Simulation summary

r2SCAN+U run on triclinic Pb2V3O9 (P1, triclinic) finished: formation energy = -2.18 eV/atom
DFT-r2SCAN run on tetragonal FeCoP (P4/nmm, tetragonal) finished: maximum atomic magnetic moment μ_max = 2.43 μ_B, saturation magnetic polarisation Js = 0.00 T, absolute value of the spin polarization at EF = 0.0 %, magnetic energy difference ΔE = E_other − EFM (lowest-energy other order) = -14 meV per magnetic atom
DFT-PBE run on rhombohedral KAlPCl7 (R3, rhombohedral) finished: volume per atom = 38.5 Å3/atom
harmonic phonons (PBEsol, with r2SCAN's Born charges) run on hexagonal CsK2Zn3As3 (P63/mcm, hexagonal), element: K finished: minimum PBEsol ω_opt at Γ (< 0 if imaginary) = 35 1/cm, ω_max(Γ) (PBEsol, no NAC) = 251 1/cm, lowest cell-doubling zone-boundary phonon frequency from PBEsol (imaginary frequencies given as negative) = 25 1/cm, PBEsol frequency of the most unstable phonon mode (negative, or 0 if no mode is unstable) = 0 1/cm, ω_max (PBEsol phonons) = 266 1/cm, average phonon frequency (PBEsol) = 123 1/cm
r2SCAN+rVV10 run on trigonal ZrSbSe2 (P-3m1, trigonal) finished: formation energy = -1.14 eV/atom
r2SCAN+rVV10 run on α-BeSO4 finished: formation energy = -2.02 eV/atom; vs expt.: formation enthalpy = -288.05 kcal/mol (α, 298 K)
r2SCAN+rVV10 run on CsLaS2 (P-3m1) finished: volume per atom = 32.5 Å3/atom
DFT-HSE06 run on RbTaTe3 (P63/mmc) finished: calculated band gap = 0.00 eV
DFT-r2SCAN run on tetragonal ordered Hf0.75Zr0.25Os (I4/mmm, tetragonal) finished: formation energy = -0.73 eV/atom
DFT-r2SCAN run on rhombohedral Sr2MnZrO6 (R-3, rhombohedral) finished: volume per atom = 12.4 Å3/atom
DFT-r2SCAN run on cubic Co2ReSn (Fm-3m, cubic) finished: mass density = 12.48 g/cm^3, signed distance to the hull of all other phases (positive above) = 285 meV/atom, crystal binding energy relative to isolated atoms = 4.78 eV/atom, density of states at the Fermi energy = 0.28 per eV per atom
BEEF-vdW run on orthorhombic MgBe2S4 (Pnnm, orthorhombic), compare: mixture finished: BEEF-vdW formation energy = -0.992 eV/atom, formation energy uncertainty from the BEEF-vdW ensemble = 0.192 eV/atom, spread of ΔE = E − E(competing-phase mixture) = 23 meV/atom, fraction of ensemble samples in which its formation from the competing phases is energetically favourable = 1 %
DFT-r2SCAN run on MnGaSi (P4/nmm) finished: mass density = 6.02 g/cm^3, crystal binding energy relative to isolated atoms = 3.75 eV/atom, density of states at the Fermi energy = 0.311 per eV per atom
r2SCAN+U run on monoclinic Rb2VO3 (C2/m, monoclinic) finished: mass density = 3.82 g/cm^3, signed distance to the hull of all other phases (positive above) = 35 meV/atom
DFT-r2SCAN run on monoclinic CrW3N6 (C2/m, monoclinic) finished: volume per atom = 9.8 Å3/atom
r2SCAN+U run on K3BiCo2W2O12 (P42/nnm) finished: total magnetic moment per atom = 0.00 μB/atom